With PET-OMAD-S (machine-learned potential), we obtain for chalcopyrite CuBTe2 an average volume per atom of 21 Å^3/atom.

With HSE06, we obtain for tetragonal manganese aluminum (space group P4/mmm, tetragonal) (at 15 GPa) a theoretical electronic band gap of 0.0 eV.